NHF6 [P3m1] by r²SCAN+rVV10 => calculated band gap 3.21 eV